DFT results

- Ir (space group Fm-3m), adsorbed atomic Cl on the (111) surface, unreconstructed, with the B step (close-packed, with a triangular microfacet), on the vicinal (332) surface with terraces 12.5 Å wide, one Cl per 8.1 Å of step, with Cl in the terrace's middle, in an hcp hollow, bonded to 3 Ir of the terrace: GGA-PBEsol (remark: not checked against measurements; on a coarse k-mesh; may be a saddle) energy relative to the most stable mid-terrace site 0.19 eV
- ruthenium (space group No. 194), atomic P_ads on the (0001) face, fcc-site P halfway across the terrace, with 3 P–Ru bonds to terrace atoms, one P for every 8.1 Å of step, close-packed, square-faceted A step on unreconstructed vicinal (01-19) with alternating A and B steps an average of 10.5 Å apart: GGA-PBEsol (remark: not checked against measurements; on a coarse k-mesh; may be a saddle) energy relative to the most stable mid-terrace site 0.31 eV
- rhodium (space group No. 225), atomic N_ads on the (111) face, vicinal (332) face without reconstruction, 12.3 Å terraces separated by close-packed B ledges (triangular microfacets), one N per 8.0 Å of ledge, occupying an fcc hollow at the centre of the terrace and bonding to 3 terrace Rh: GGA-PBEsol (remark: not checked against measurements; on a coarse k-mesh; may be a saddle) energy relative to the most stable mid-terrace site 0.19 eV